DFT results

As4 Ba2 Nd1 Pa1 (space group P2/m) by r²SCAN+rVV10 => m$_{h}$* at 12° from [101] 0.21 m0, hole effective mass along b 0.41 m0, m$_{h}$* at 9° from [10−1] 0.84 m0
CoGaO$_{3}$ (space group #148) by r²SCAN+U => m* of holes parallel to the (001) plane 2.6 m0, hole effective mass along [001] 3.2 m0
Sm$_{6}$WO$_{12}$ (space group #148) by r2SCAN meta-GGA => m* of holes parallel to the (001) plane 2.6 m0, hole effective mass along [001] 9.1 m0
tetragonal Ru$_{2}$Ge$_{3}$ by r2SCAN meta-GGA => m* of holes parallel to the (001) plane 0.49 m0, hole effective mass along [001] 0.16 m0
BaBe2AsP (space group I4mm) by r2SCAN meta-GGA => m* of holes parallel to the (001) plane 0.27 m0, hole effective mass along [001] 1.1 m0
cobalt metaborate (space group #15) by r²SCAN+U => hole mass 22° off the c-axis 5.3 m0, hole effective mass along b 10 m0, effective mass of holes at 22° to the bc-plane normal 14 m0
KSnF$_{5}$ (space group #15) by r2SCAN meta-GGA => effective mass of holes at 11° to the bc-plane normal 22 m0, hole effective mass along b 38 m0
BeFe$_{2}$Br$_{8}$ (space group #1) by r²SCAN+U+rVV10 => m$_{h}$* at 24° from [10−1] 3.3 m0, m$_{h}$* at 8° from [111] 6.6 m0, m$_{h}$* at 17° from [1−11] 11 m0
SrHgZnF$_{6}$ (space group #163) by r2SCAN meta-GGA => m* of holes parallel to the (001) plane 5.5 m0, hole effective mass along [001] 23 m0
SrAu$_{2}$SnSe$_{4}$ (space group #23) by r²SCAN+rVV10 => hole effective mass along [001] 0.34 m0, hole effective mass along b 0.57 m0, hole eff. mass (a direction) 2.1 m0
Ca$_{2}$HfSnO$_{6}$ (space group #14) by r2SCAN meta-GGA => m$_{h}$* at 26° from [101] 3.5 m0, hole effective mass along b 3.7 m0, m$_{h}$* at 9° from [10−1] 5.4 m0
Sn4SI6 (space group C2/m) by r²SCAN+rVV10 => hole effective mass along b 0.62 m0, effective mass of holes at 7° to the bc-plane normal 0.89 m0, hole mass 7° off the c-axis 1.9 m0